{"compound": "ikunolite (Bi4S3)", "system": "Te incorporated on the S sublattice (6-fold site), 1 in every 12 substituted", "method": "vdW-DF-cx", "density of states within about 0.4 eV of the Fermi energy [states/eV per atom]": 0.205}
{"compound": "Y5Ge3 (yttrium germanide)", "space_group": "Fmmm", "method": "HSE", "density of states within about 0.4 eV of the Fermi energy [states/eV per atom]": 0.723}
{"compound": "Ni7Zn3", "space_group": "C2/m", "method": "optB88-vdW", "density of states within about 0.4 eV of the Fermi energy [states/eV per atom]": 1.113, "near-EF spin polarization [%]": -17.05, "maximum site-projected spin moment [μ_B]": 0.221}
{"compound": "ZrTiSe4", "space_group": "P2/m", "system": "Na substituting for Ti, 12.5% Na", "method": "rVV10", "density of states within about 0.4 eV of the Fermi energy [states/eV per atom]": 0.291}
{"compound": "CaAu6Ge2 (calcium gold germanide)", "space_group": "P4/mmm", "method": "DFT-LDA", "density of states within about 0.4 eV of the Fermi energy [states/eV per atom]": 0.309}
{"compound": "Ca4In2O (calcium indium oxide)", "space_group": "I4_1/amd", "system": "Pb incorporated on the Ca sublattice (13-fold site), 1 in every 16 substituted", "method": "SG4", "density of states within about 0.4 eV of the Fermi energy [states/eV per atom]": 0.382}
{"compound": "Ag2SnSiTe4", "space_group": "Fmm2", "system": "Al incorporated on the Sn sublattice, 1 in every 4 substituted", "method": "GGA-PBEsol", "density of states within about 0.4 eV of the Fermi energy [states/eV per atom]": 0.215}
{"compound": "Mg-Pd-Cu compound MgPd9Cu2", "space_group": "P4/mmm", "system": "Zn incorporated on the Cu sublattice, 1 in every 8 substituted", "method": "r²SCAN", "density of states within about 0.4 eV of the Fermi energy [states/eV per atom]": 0.831}
{"compound": "Zr5Te6 (zirconium telluride)", "space_group": "P-3m1", "system": "Bi incorporated on the Zr sublattice (site 2 of 4), 1 in every 15 substituted", "method": "r2SCAN+SOC", "density of states within about 0.4 eV of the Fermi energy [states/eV per atom]": 0.559}
{"compound": "AuAg3In2", "space_group": "P3m1", "method": "r2SCAN+SOC", "density of states within about 0.4 eV of the Fermi energy [states/eV per atom]": 0.307}
{"compound": "hafnium triselenide", "space_group": "P2_1/m", "system": "Mg incorporated on the Hf sublattice, Mg doping level: 25%", "method": "rVV10", "density of states within about 0.4 eV of the Fermi energy [states/eV per atom]": 0.175}
{"compound": "A15 V3Al", "system": "Ru incorporated on the Al sublattice, 1 in every 8 substituted", "method": "r2SCAN+rVV10", "density of states within about 0.4 eV of the Fermi energy [states/eV per atom]": 1.201, "near-EF spin polarization [%]": -6.76, "total spin magnetic moment of the cell [μ_B]": 7.557, "maximum site-projected spin moment [μ_B]": 0.299}
{"compound": "Ti3HfCN3", "space_group": "Pm-3m", "system": "neutral N-on-C antisite defect, 32-atom simulation cell", "method": "r2SCAN+SOC", "density of states within about 0.4 eV of the Fermi energy [states/eV per atom]": 0.383}
{"compound": "Ca-Cu-In compound CaCu4In8", "space_group": "C2/m", "system": "neutral In vacancy (site 2 of 4), 26-atom simulation cell", "method": "HSE", "density of states within about 0.4 eV of the Fermi energy [states/eV per atom]": 0.283}
{"compound": "orthorhombic TiNiSi", "space_group": "Pnma", "method": "DFT-LDA", "density of states within about 0.4 eV of the Fermi energy [states/eV per atom]": 0.554}
{"compound": "Sc-Zr-Rh compound ScZr3Rh12", "space_group": "P4/mmm", "method": "r2SCAN+SOC", "density of states within about 0.4 eV of the Fermi energy [states/eV per atom]": 0.855}
{"compound": "Ir-Zn-In compound IrZnIn2", "space_group": "P6_3/mmc", "system": "neutral interstitial Ne, 32-atom simulation cell", "method": "WC", "density of states within about 0.4 eV of the Fermi energy [states/eV per atom]": 0.241}
{"compound": "Cu-In compound Cu3In", "space_group": "C2/m", "system": "Al incorporated on the In sublattice, 1 in every 8 substituted", "method": "SOGGA", "density of states within about 0.4 eV of the Fermi energy [states/eV per atom]": 0.287}
{"compound": "L12 Fe3Pt", "space_group": "Pm-3m", "system": "Ni incorporated on the Fe sublattice, 1 in every 24 substituted", "method": "HSE", "remark": "doubtful: the cells may differ in a second way, such as a distortion that only some of them made, so their differences needn't come from the stated change", "density of states within about 0.4 eV of the Fermi energy [states/eV per atom]": 0.352, "near-EF spin polarization [%]": -49.79, "maximum site-projected spin moment [μ_B]": 3.463}
{"compound": "VMnFeAl", "space_group": "F-43m", "method": "r²SCAN", "remark": "doubtful", "density of states within about 0.4 eV of the Fermi energy [states/eV per atom]": 0.587, "near-EF spin polarization [%]": -87.88, "maximum site-projected spin moment [μ_B]": 1.465}
{"compound": "Ti2NbWCu2", "space_group": "P4mm", "method": "HSE", "density of states within about 0.4 eV of the Fermi energy [states/eV per atom]": 0.595, "E_mix (ref. TiWCu and TiNbCu, both P4/nmm) [meV/atom]": 8.399}
{"compound": "Pt2NiCuAl6", "space_group": "Cm", "method": "HISS", "density of states within about 0.4 eV of the Fermi energy [states/eV per atom]": 0.155}
{"compound": "W-Fe-Zn compound WFe4Zn", "space_group": "F-43m", "system": "neutral Fe-on-Zn antisite defect, 24-atom simulation cell", "method": "r2SCAN+rVV10", "density of states within about 0.4 eV of the Fermi energy [states/eV per atom]": 0.645, "near-EF spin polarization [%]": 7.67, "total spin magnetic moment of the cell [μ_B]": 33.69, "maximum site-projected spin moment [μ_B]": 3.011}
{"compound": "Ba2Pd6GaAs (barium palladium gallium arsenide)", "space_group": "R-3m", "system": "neutral Pd vacancy, 30-atom simulation cell", "method": "HSE", "remark": "doubtful: the average over energy may be far from the value at the Fermi level itself, and can even change the other way", "density of states within about 0.4 eV of the Fermi energy [states/eV per atom]": 0.192}